Computed values

Calculations on an O atom (bonded to 2 Zn at 1.89 to 1.96 Å and 1 In at 2.01 Å; 4.7 Å from the defect's centre; 6.3 Å into the amorphous InGaZn4O7 from the interface) at N on O's site with added H (charge 0; 6.8 Å into the amorphous InGaZn4O7 from the interface) in a stack of amorphous Al2O3 on amorphous InGaZn4O7 with HSE06 ΔSCF (remark: atoms' shifts narrowly missed their lab check; one small model of the interface; includes a wider rearrangement of the stack) yield an E$_B$(O 1s, with defect) − E$_B$(O 1s, same atom without defect) of -0.18 eV. Calculations on an O atom (bonded to 3 Al at 1.75 to 1.96 Å; 4.3 Å from the defect's centre; 4.7 Å into the amorphous Al2O3 from the interface) at an O vacancy (charge +2; 3.0 Å into the amorphous Al2O3 from the interface) in a stack of all-amorphous ZrO$_2$-on-Al$_2$O$_3$ stack with r2SCAN ΔSCF on HSE06 geometries (remark: atoms' shifts narrowly missed their lab check; one small model of the interface; includes a wider rearrangement of the stack) yield an E$_B$(O 1s, with defect) − E$_B$(O 1s, same atom without defect) of 1.48 eV. Calculations on an O atom (neighbours Zn at 1.93 Å (which has 3 O), Zn at 1.96 Å (4 O), Zn at 1.98 Å (4 O), In at 2.25 Å (6 O); 2.52 Å from the defect) at interstitial H (charge -1; as H on metal; nearest metals Zn at 1.9 Å, In at 1.9 Å, Zn at 1.9 Å, Zn at 3.2 Å and Zn at 3.2 Å) in amorphous InZnO_x (In/Zn = 1/2) with LAK ΔSCF on r2SCAN geometries (remark: not checked against measurements; a learned potential made the glass; usually not the lowest form at this charge; includes a lasting rearrangement of the glass; without the cell's charged background, about 0.2 eV higher per unit of positive charge) yield a ΔE$_B$(O 1s) with respect to the pristine-film O average of -0.08 eV. With HSE06 ΔSCF, we obtain for an O atom (bonded to 2 Al at 1.72 to 1.73 Å and 1 In at 2.24 Å; 2.9 Å from the defect's centre; 0.6 Å into the amorphous In3GaZn2O8 from the interface) at an O vacancy (charge 0; 1.2 Å into the amorphous Al2O3 from the interface) in a stack of all-amorphous Al$_2$O$_3$-on-In$_3$GaZn$_2$O$_8$ stack (remark: atoms' shifts narrowly missed their lab check; one small model of the interface) an E$_B$(O 1s, with defect) − E$_B$(O 1s, same atom without defect) of -0.20 eV. Calculations on Si on Hf's site next to Y on Hf's site in HfSiO4 [I41/amd] (charge -1, atom: O with 2 Si at 1.63 to 1.72 Å and 1 Y at 2.25 Å, 1.7 Å from the defect) with r2SCAN ΔSCF (remark: such values missed their lab check) yield a change in oxygen 1s binding energy from its perfect-crystal value of 0.71 eV, an initial-state term of ΔE$_B$(O 1s) (defective minus perfect crystal) of 0.26 eV and a core-hole screening component of the oxygen 1s XPS chemical shift vs. the defect-free crystal of 0.45 eV. Calculations on Ag on Zn's site next to Si on Zn's site in wurtzite ZnO [P63mc] (charge +1, atom: O with 1 Si at 1.66 Å and 3 Zn at 2.13 to 2.17 Å, 1.7 Å from the defect) with PBEsol ΔSCF on r2SCAN geometries (remark: such values missed their lab check) yield a change in oxygen 1s binding energy from its perfect-crystal value of 1.56 eV. With r2SCAN ΔSCF, we obtain for the Y$_{Hf}$–Y$_{Zr}$ pair in ZrHfO$_4$ [Pc] (polar orthorhombic phase, Hf and Zr in alternate (001) planes, charge 0, atom: O with 1 Hf at 2.01 Å, 1 Zr at 2.19 Å and 2 Y at 2.19 to 2.29 Å, 2.2 Å from the defect) (remark: such values missed their lab check) an O 1s binding energy shift with respect to the corresponding site in the pristine bulk of -0.24 eV, an O 1s XPS chemical shift vs. the mean of all oxygen sites in the defect-free crystal of -0.01 eV, an initial-state O 1s binding-energy shift with respect to the corresponding site in the pristine crystal of -0.36 eV and a final-state contribution to the O 1s core-level shift relative to the same site in the perfect crystal of 0.12 eV. With LAK ΔSCF on r2SCAN geometries, we obtain for an O atom (bonded to 1 Si at 1.62 Å and 1 Ti at 1.88 Å with an angle of 95°; bonded to the added Ti; 4.0 Å into the amorphous SiO2 from the electrode's outer plane) at Ti on Si's site (2.1 Å into the amorphous SiO2 from the electrode's outer plane) in a stack of amorphous SiO$_2$ capacitor with TiN(001) electrodes and 1.7 excess O atoms per nm² (remark: atoms' shifts narrowly missed their lab check; one small model of the interface; the shift's zero is unsure by a few tenths of an eV) an O 1s core-level shift relative to the mean binding energy 3 to 5.5 Å from the metal in defect-free amorphous SiO$_2$ of -2.27 eV. With LAK ΔSCF on r2SCAN geometries, we obtain for an O atom (of a hydroxyl; neighbours Ga at 1.90 Å (which has 4 O), Zn at 2.08 Å (4 O), Zn at 2.26 Å (5 O); H at 1.012 Å; 1.01 Å from the defect) at interstitial H (charge +1; as a hydroxyl; nearest metals Ga at 2.4 Å, Zn at 2.4 Å, Zn at 2.5 Å, Ga at 2.6 Å and Zn at 2.7 Å) in amorphous GaZnO_x (Ga/Zn = 1/5) (remark: a learned potential made the glass; without the cell's charged background, about 0.2 eV higher per unit of positive charge) a ΔE$_B$(O 1s) with respect to the pristine-film O average of 1.65 eV. With HSE06 ΔSCF on r2SCAN geometries, we obtain for an O atom (neighbours Zn at 1.99 Å (which has 4 O), In at 2.11 Å (6 O), In at 2.12 Å (5 O); 3.23 Å from the defect) at an O vacancy (charge 0; the missing O was bonded to 3 In and 1 Zn; nearest metals In at 2.0 Å, In at 2.2 Å, In at 2.5 Å, Zn at 3.3 Å and In at 3.5 Å) in amorphous In-Zn oxide (In:Zn = 5:1) (remark: not checked against measurements; a learned potential made the glass; it may ionize in a larger cell) a ΔE$_B$(O 1s) with respect to the pristine-film O average of -0.11 eV. With PBEsol ΔSCF on HSE06 geometries, we obtain for an O atom (bonded to 1 Si at 1.61 Å and 1 Zr at 2.05 Å with an angle of 95°; 2.1 Å from the defect's centre; 2.4 Å into the amorphous SiO2 from the SiO2/ZrO2 interface nearest the channel's upper face) at interstitial H (charge -1; 2.8 Å into the amorphous SiO2 from the Si/SiO2 interface at the channel's upper face) in a stack of ZrO$_2$/SiO$_2$ on a (001)-oriented silicon substrate (remark: atoms' shifts narrowly missed their lab check; one small model of the interface; atoms move off their sites) an E$_B$(O 1s, with defect) − E$_B$(O 1s, same atom without defect) of -2.12 eV, an initial-state component of the O 1s CLS vs. the same atom in the defect-free cell of -1.54 eV and a final-state term of ΔE$_B$(O 1s) relative to the same atom in the defect-free model of -0.58 eV. Calculations on an O atom (neighbours Ga at 2.08 Å (which has 4 O), In at 2.09 Å (5 O), In at 2.14 Å (5 O), In at 2.50 Å (6 O); 2.47 Å from the defect) at an O vacancy (charge +2; the missing O was bonded to 1 In, 1 Ga and 1 Zn; nearest metals Ga at 2.2 Å, In at 2.5 Å, Zn at 2.6 Å, In at 3.1 Å and Ga at 3.5 Å) in non-crystalline In–Ga–Zn oxide with [In]:[Ga]:[Zn] = 3:2:1 with HSE06 ΔSCF on r2SCAN geometries (remark: not checked against measurements; a learned potential made the glass; without the cell's charged background, about 0.2 eV higher per unit of positive charge) yield a ΔE$_B$(O 1s) with respect to the pristine-film O average of 0.77 eV. Calculations on the Ca$_{Hf}$–Nb$_{Hf}$ pair in m-HfO$_2$ (charge -1, atom: O with 1 Nb at 1.87 Å, 1 Hf at 2.10 Å and 1 Ca at 2.38 Å, 1.9 Å from the defect) with HSE06 ΔSCF on r2SCAN geometries (remark: such values missed their lab check) yield an O 1s binding energy shift with respect to the corresponding site in the pristine bulk of -0.06 eV and an O 1s XPS chemical shift vs. the mean of all oxygen sites in the defect-free crystal of -0.32 eV. Calculations on an O atom (bonded to 1 Si at 1.66 Å and 3 Mo at 2.20 to 2.33 Å; 3.7 Å from the defect's centre; 1.7 Å into the amorphous SiO2 from the electrode's outer plane) at interstitial C (0.3 Å outside the electrode's outer plane) in a stack of amorphous SiO$_2$ layer between (110)-oriented molybdenum electrodes with an additional 1.8 oxygen atoms per square nanometre with PBEsol ΔSCF on r2SCAN geometries (remark: atoms' shifts narrowly missed their lab check; one small model of the interface; the stack has a lower, rebuilt form) yield an E$_B$(O 1s, with defect) − E$_B$(O 1s, same atom without defect) of 0.74 eV, an initial-state component of the O 1s CLS vs. the same atom in the defect-free cell of 0.76 eV and a final-state term of ΔE$_B$(O 1s) relative to the same atom in the defect-free model of -0.02 eV. Calculations on an O atom (neighbours Zn at 1.93 Å (which has 4 O), Zn at 1.96 Å (4 O), Zn at 1.99 Å (4 O), Zn at 2.04 Å (4 O)) in non-crystalline In–Ga–Zn oxide with [In]:[Ga]:[Zn] = 1:3:6 (defect-free, quenched sample 6) with HSE06 ΔSCF on r2SCAN geometries (remark: not checked against measurements; a learned potential made the glass) yield a ΔE$_B$(O 1s) with respect to the pristine-film O average of 0.08 eV. With r2SCAN ΔSCF on HSE06 geometries, we obtain for an O atom (bonded to 2 Ga at 1.88 to 2.06 Å, 1 In at 2.22 Å and 1 Zn at 2.29 Å; 4.7 Å from the defect's centre; 1.6 Å into the amorphous InGaZnO4 from the interface) at a Ga vacancy with added 2 H (charge -1; 4.0 Å into the amorphous InGaZnO4 from the interface) in a stack of amorphous HfO2 on amorphous InGaZnO4 (remark: atoms' shifts narrowly missed their lab check; one small model of the interface; includes a wider rearrangement of the stack; the passivant doesn't stay bonded at the defect) an O 1s chemical shift from the average binding energy in the bulk-like region of the amorphous InGaZnO$_4$ in the absence of the defect of -0.06 eV. With LAK ΔSCF on r2SCAN geometries, we obtain for an O atom (neighbours Zn at 1.95 Å (which has 4 O), In at 2.11 Å (6 O), In at 2.14 Å (6 O); 3.74 Å from the defect) at an O vacancy with one H 2.7 Å away (charge -1; as H on metal; the missing O was bonded to 4 Zn; the metals nearest to the vacant site are Zn at 1.6 Å, Zn at 1.7 Å, Zn at 1.7 Å, Zn at 2.8 Å and Zn at 3.1 Å) in amorphous InZnO_x (In/Zn = 1/5) (remark: not checked against measurements; a learned potential made the glass; metals trap two of the electrons, and in HSE06 such forms are almost never as stable as charge +1; without the cell's charged background, about 0.2 eV higher per unit of positive charge) a ΔE$_B$(O 1s) with respect to the pristine-film O average of -0.53 eV. With PBEsol ΔSCF on HSE06 geometries, we obtain for an O atom (bonded to 3 Zr at 2.06 to 2.35 Å; 2.5 Å from the defect's centre; 3.8 Å into the amorphous Hf0.5Zr0.5O2 from the SiO2/Hf0.5Zr0.5O2 interface nearest the channel's lower face) at an O vacancy (charge +2; 2.8 Å into the amorphous Hf0.5Zr0.5O2 from the SiO2/Hf0.5Zr0.5O2 interface nearest the channel's lower face) in a stack of Hf$_{0.5}$Zr$_{0.5}$O$_2$/SiO$_2$ on a (001)-oriented silicon substrate (remark: atoms' shifts narrowly missed their lab check; one small model of the interface; atoms move off their sites; the defect has rebonded away from its first site; a final state kept from drawing electrons into an empty level; without the defect, a final state kept from drawing electrons into an empty level) an E$_B$(O 1s, with defect) − E$_B$(O 1s, same atom without defect) of 0.19 eV, an initial-state component of the O 1s CLS vs. the same atom in the defect-free cell of 0.11 eV and a final-state term of ΔE$_B$(O 1s) relative to the same atom in the defect-free model of 0.08 eV. With HSE06 ΔSCF on r2SCAN geometries, we obtain for an O atom (neighbours Ga at 1.83 Å (which has 4 O), In at 2.12 Å (5 O), In at 2.17 Å (5 O); 2.51 Å from the defect) at an O vacancy holding one H (charge +1; as H on metal; the missing O was bonded to 2 In and 1 Ga; nearest metals Ga at 1.7 Å, In at 2.1 Å, In at 2.3 Å, Ga at 3.4 Å and Ga at 3.5 Å) in amorphous InGaO_x (In/Ga = 1/2) (remark: not checked against measurements; a learned potential made the glass; without the cell's charged background, about 0.2 eV higher per unit of positive charge) a ΔE$_B$(O 1s) with respect to the pristine-film O average of 0.03 eV. Calculations on an O atom (bonded to 2 Si at 1.60 to 1.62 Å with an angle of 153°; 3.3 Å from the defect's centre; 3.0 Å into the amorphous SiO2 from the interface at the Ga face (0001) of GaN) at a Ga dangling bond (backed by three N) with added F (charge 0; at the interface at the Ga face (0001) of GaN) in a stack of SiO$_2$/GaN stack with interfaces on the polar GaN faces with r2SCAN ΔSCF on HSE06 geometries (remark: atoms' shifts narrowly missed their lab check; one small model of the interface) yield an O 1s chemical shift from the average binding energy in the bulk-like region of the amorphous SiO$_2$ in the absence of the defect of -0.40 eV. With PBEsol ΔSCF on HSE06 geometries, we obtain for an O atom (bonded to 2 Si at 1.70 to 1.73 Å and 1 Zr at 2.27 Å; 3.7 Å from the defect's centre; 0.1 Å into the amorphous Hf0.5Zr0.5O2 from the interface) at an O vacancy (charge +2; 3.1 Å into the amorphous SiO2 from the interface) in a stack of amorphous Hf0.5Zr0.5O2 on amorphous SiO2 (remark: atoms' shifts narrowly missed their lab check; one small model of the interface; includes a wider rearrangement of the stack) an E$_B$(O 1s, with defect) − E$_B$(O 1s, same atom without defect) of 1.62 eV, an initial-state component of the O 1s CLS vs. the same atom in the defect-free cell of 1.23 eV and a final-state term of ΔE$_B$(O 1s) relative to the same atom in the defect-free model of 0.39 eV. With PBEsol ΔSCF on r2SCAN+rVV10 geometries, we obtain for an O atom (in F4HO2W; bonded to H and O; donating an H bond to O) of the adsorbed product of the step O-WF5* + H2O2 → O-WF4(OOH)* + HF (earlier: WF6 binds at O-H and loses F as HF) on α-cristobalite SiO$_2$(101) surface with 4.9 single silanol groups per nm² (coverage 0.61 per nm²) (remark: not checked against measurements; the product may have lower forms; less sure, as electrons probably drifted into a level that the hole pulls down) an O 1s core-level shift (CLS) referenced to the O with H and O as bonded neighbors in isolated gas-phase H$_2$O$_2$ of -1.34 eV. With r2SCAN ΔSCF, we obtain for an O atom (neighbours Zn at 2.06 Å (which has 4 O), In at 2.12 Å (5 O), In at 2.17 Å (6 O), In at 2.37 Å (6 O)) in amorphous InZnO_x (In/Zn = 2/1) (defect-free, quenched sample 6) (remark: not checked against measurements; a learned potential made the glass) a ΔE$_B$(O 1s) with respect to the pristine-film O average of -0.42 eV. Calculations on an O atom (bonded to C, and to Ga of the surface) of intact adsorbed HCOOH on bare In0.5Ga0.5As(110) (coverage 0.69 per nm²) with HSE06 ΔSCF on r2SCAN+rVV10 geometries (remark: not checked against measurements; the alloy is an ordered stand-in; less sure, as electrons probably drifted into a level that the hole pulls down) yield an O 1s BE shift (reference: O attached to C in HCOOH vapor) of -1.01 eV.